DFT results

[r²SCAN] tetragonal Ge1 O4 Ti1 (I41md, No. 109): volume = 9.9 Å³/atom
[r²SCAN] HfTaMo (I4mm): density = 13.74 g/cm³, energy above competing phases = 79 meV/atom, cohesive energy = 6.70 eV/atom, states at Fermi level = 1.23 per eV per atom